Within DFT-r2SCAN, Cu2NiIn (P3m1) is found to have an E_form of -0.09 eV per atom.
Within r2SCAN+U, La2VO5 (P2_1/c) is found to have an E_form of -3.38 eV per atom.
The (10-2) face of CdZnSb2 (P2_1/m) was studied in DFT-r2SCAN, where its IP equals 4.26 eV.
Co2PdPtGe2 (P4mm) was studied in DFT-r2SCAN, where its E_form equals -0.20 eV per atom.
AgSbF8 (P-1) was studied in optB86b-vdW, where its density equals 4.46 g cm⁻³ and its signed distance to the hull of all other phases (positive above) equals 18 meV per atom.
Na2La2TaV3O12 (C2) was studied in DFT-r2SCAN, where its magnetic moment equals 0.00 Bohr magnetons per atom.
Within DFT-r2SCAN, CuNbPtS4 (I-4) is found to have an E_form of -0.62 eV per atom.
FeO3 (I222) was studied in r2SCAN+U, where its atomic volume equals 13.3 Å^3/atom.
Within r2SCAN+rVV10, Ga2Sn2O3 (P2/m) is found to have an atomic volume of 16.4 Å^3/atom.
Within r2SCAN+U, SrY2NiO5 (Pna2_1) is found to have a density of 5.63 g cm⁻³ and a signed distance to the hull of all other phases (positive above) of 34 meV per atom.
The (110) face of NaLi6La4V8O24 (Pmm2) was studied in DFT-r2SCAN, where its surface energy per unit area equals 1.19 J/m^2.
Within r2SCAN+rVV10, InZr3F13 (R-3m) is found to have an E_form of -3.78 eV per atom.
Ca3LaNi2Co2N4 (P-4) (double counting: fixed, bands: r2scan, kelvin: 600) was studied in r2SCAN+DMFT at 600 K with a fixed double counting, paramagnetic, where its gap in the paramagnetic DMFT spectral function equals 0.0 eV, its maximum persistent local moment μ_loc (one Cartesian component, paramagnetic DMFT) equals 1.06 μB and its max. local √⟨m_z²⟩ (DMFT) equals 1.65 μB.
CaY5Ni2N6 (P4mm) was studied in DFT-PBEsol (remark: the magnetic order is undecided), where its largest site-resolved magnetic moment equals 0.20 μB, its μ0M equals 0.04 T, its Fermi-level spin polarization magnitude equals 45 % and its ferromagnetic stabilization energy relative to the lowest competing magnetic order equals 1 meV per magnetic atom.
MgBH3 (Pnma) was studied in DFT-r2SCAN, where its magnetic moment equals 0.00 Bohr magnetons per atom.
Ag2MgI4 (I-42m) was studied in DFT-r2SCAN, where its modulus of rigidity (G) equals 5 GPa and its modulus of elasticity equals 14 GPa.
Within DFT-r2SCAN, the (116) face of ThCr2Si2 (I4/mmm) is found to have a surface energy per unit area of 1.77 J/m^2.
LaMoN3 (P31c) was studied in DD-RSH-CAM with spin-orbit coupling, where its theoretical band gap equals 2.39 eV.
VRhGa2 (P4/mmm) was studied in DFT-r2SCAN, where its largest site-resolved magnetic moment equals 2.02 μB, its μ0M equals 0.00 T and its Fermi-level spin polarization magnitude equals 0.00 %.
Mg2Sc2Se5 (C2/m) was studied in r2SCAN+rVV10, where its atomic volume equals 22.6 Å^3/atom.
Ca2Cu3Mn3Ti2Tc6O24 (R-3) was studied in r2SCAN+U, where its modulus of rigidity (G) equals 97 GPa and its modulus of elasticity equals 253 GPa.
Cs2Mg2Be3F12 (P2_13) was studied in G₀W₀@r2SCAN, where its theoretical difference between the direct and fundamental G0W0 band gaps without excitonic effects equals 0.00 eV.
Within r2SCAN+rVV10, KCu2Cl4F (P-1) is found to have a largest site-resolved magnetic moment of 0.61 μB and a μ0M of 0.00 T.
Ir2OS3 (Pbca) was studied in r2SCAN+rVV10, where its magnetic moment equals 0.00 Bohr magnetons per atom.
Within DFT-r2SCAN, Sc2Ta2N (P-1) is found to have a density of 9.22 g cm⁻³, a signed distance to the hull of all other phases (positive above) of 74 meV per atom, an energy of cohesion of 6.56 eV per atom and a DOS at the Fermi level of 0.73 per eV per atom.
Within DFT-r2SCAN, MnAlF7 (Imma) is found to have a largest site-resolved magnetic moment of 2.32 μB, a μ0M of 0.00 T and a ferromagnetic stabilization energy relative to the lowest competing magnetic order of -1 meV per magnetic atom.
Within DFT-r2SCAN, NaBaAlWO6 (P1) is found to have a theoretical band gap of 3.70 eV.
Within r2SCAN+rVV10, TiO(NO3)2 (I-4) is found to have a density of 2.39 g cm⁻³, a signed distance to the hull of all other phases (positive above) of 57 meV per atom and an energy of cohesion of 4.58 eV per atom.
Zn2InAlS5 (P3m1) was studied in optB86b-vdW, where its E_form equals -0.82 eV per atom.
Within PBEsol+DMFT at 600 K with U = 7.3 eV, J = 0.94 eV and a fixed double counting, CoPd5Pb2Bi2Se4 (C2) (u: 7.3, j: 0.94, double counting: fixed, bands: pbesol, kelvin: 600) is found to have a relative DMFT spectral weight of the magnetic ions at the poorer gap edge (taken as 0 for no gap or a gap set by a wide band) of 0.00 %.
Within r2SCAN+U, YWO4 (Cmmm) is found to have a modulus of rigidity (G) of 82 GPa and a modulus of elasticity of 216 GPa.
In the lab, ZrN (Fm-3m) shows a work function of 3.9 eV. The (10-11) surface of ZrN (P63/mmc) was studied in DFT-r2SCAN, where its E_vac − EF equals 3.91 eV.